First-principles data

| compound | case | method | smallest-magnitude principal value of the ¹³C hyperfine tensor [MHz] | ¹³C hyperfine tensor eigenvalue with the second-largest absolute value [MHz] | principal ¹³C hyperfine coupling constant of largest magnitude [MHz] | core-polarization contribution to the ¹³C isotropic hyperfine coupling constant [MHz] |
|---|---|---|---|---|---|---|
| cubic diamond (C) | N-S pair (N(C)–S(C)), charge +2, spin 1/2, about C3v symmetry, nucleus: C with 4 C at 1.53 to 1.55 Å, 3.17 Å from the atom with the most spin, mean of 6 alike | DFT-HSE06 | 5.85 | 6.00 | 8.44 | -0.30 |
| 3C-CSi | substitutional Mo impurity at the Si site, 3C polytype, charge 0, spin 1, about Td symmetry, nucleus: C with 3 Si at 1.87 Å and 1 Mo at 2.03 Å, 2.03 Å from the atom with the most spin, mean of 4 alike | DFT-HSE06 | -13.2 | -13.2 | -14.4 | 1.29 |